At the HISS level, the (001) surface of Sc3GeTe2 (space group Fddd) (6.0 Å film) shows a theoretical E_g of 0.00 eV.

At the HSE06 level, the (110) surface of YPt₂Ge (space group Pnma) (film 7.6 angstroms in thickness) shows a theoretical E_g of 0.00 eV.

According to LDA, a (0001)-oriented slab of IrZn₂Ge (film thickness ~8 Å, plane indexed on the ordered lattice) has a theoretical E_g of 0.00 eV.

According to optB88-vdW, the (112̄0) surface of YScAu₂Ga₂ (space group P3̄m1) (film 6.6 angstroms in thickness) has a theoretical E_g of 0.00 eV.

According to BEEF-vdW, the (101) surface of MoPt (space group P4/mmm) (film 11.3 angstroms in thickness) has a theoretical E_g of 0.00 eV.

According to HSE06, the (100) surface of Cs₂IrFCl₅ (space group I4mm) (film 10.7 angstroms in thickness) has a theoretical E_g of 1.08 eV.

According to TM, C40 titanium disilicide (space group P6₂22) has a theoretical E_g of 0.00 eV. Experimentally, TiSi2 (face-centred orthorhombic, Fddd) has a band gap of 0 eV (a metal, no gap).

According to r2SCAN, Sr3SiN3 (space group R-3) has a theoretical E_g of 0.28 eV.

According to HSE06, KCoCl₃ (space group P6₃/mmc) (remark: doubtful: the run may have ended in a false, metastable or unconverged electronic or spin state) has a theoretical E_g of 3.13 eV.

According to HSE06, Ca₃Pd₄Sn₂ (space group C2/m) has a theoretical E_g of 0.00 eV.

At the HSE06 level, the (101) surface of Nb₂Rh (space group I4/mcm) (film 8.0 angstroms in thickness) shows a theoretical E_g of 0.00 eV.

According to PBEsol+SOC, La₃RhO₇ (space group Cmcm) has a theoretical E_g of 0.00 eV.